[r²SCAN+rVV10 with HSE06 band edges] ScAlN2 (100) [wurtzite (11-20)]/OsP2 (010), coincidence cell 2: valence offset (film less substrate) = -1.20 eV, conduction offset (film less substrate) = 1.63 eV
[r²SCAN+rVV10 with HSE06 band edges] SnSe2 (0001)/SnO2 (100): valence offset (film less substrate) = 2.46 eV, conduction offset (film less substrate) = 0.880 eV
[r²SCAN+rVV10 with HSE06 band edges] CsBr (110)/HfS2 (0001): valence offset (film less substrate) = 0.400 eV, conduction offset (film less substrate) = 4.12 eV
[r²SCAN+rVV10 with HSE06 band edges] P21/m ZrSe3(001) on Cmc21 Si2N2O(100), fit 2: valence offset (film less substrate) = 1.95 eV, conduction offset (film less substrate) = -3.76 eV